Calculated properties

* Au3In [Pmmn], (001) surface, 15.4 Å film: GGA-PBEsol calculated band gap 0.00 eV
* Co4Cu, (110)-cut slab, ~12 Å slab cut parallel to {210} of the cubic parent structure, with Ru occupying the outermost Co sites: HSE06 hybrid DFT calculated band gap 0.00 eV
* TiMoSn [I4/mmm, tetragonal]: HSE06 hybrid DFT calculated band gap 0.00 eV
* Na2Li2NpO5(010) slab [Cm, monoclinic], slab thickness = 4.5 Å: HSE06 hybrid DFT calculated band gap 3.77 eV